Calculated properties

When an ordered monolayer of the thiol C11H22S (R-SH → RS* + ½ H2, R = undec-10-enyl) on bare Ir(111) (5.24 molecules per nm², 1 per cell) is calculated with rev-vdW-DF2 (remark: not checked against measurements), the substrate work function before coating is 5.79 eV.

We ran BEEF-vdW on rev-vdW-DF2 geometries on an ordered monolayer of the carboxylic acid C5H10O2 (R-COOH → RCOO* + ½ H2, R = butyl) on bare β-Mo2N-type tetragonal W2N(001) (3.64 molecules/nm², 2 per cell) (remark: not checked against measurements) and found that its substrate work function before coating is 4.18 eV.

We ran BEEF-vdW on rev-vdW-DF2 geometries on an ordered monolayer of the phosphonic acid C12H11O3P (R-PO(OH)2 → RPO3H* + ½ H2, R = biphenyl-4-yl) on bare Pt(111) substrate (5 molecules/nm², 2 per cell) (remark: not checked against measurements) and found that its substrate work function before coating is 5.91 eV.

We ran optB88-vdW on rev-vdW-DF2 geometries on an ordered monolayer of the carboxylic acid C8H8O2 (R-COOH → RCOO* + ½ H2, R = benzyl) on bare RuAl(110) (3.99 molecules per nm², 2 per cell) (remark: not checked against measurements; r2SCAN+rVV10's magnetism here may be an artefact; noisy by about 0.05 eV) and found that its substrate work function before coating is 4.92 eV.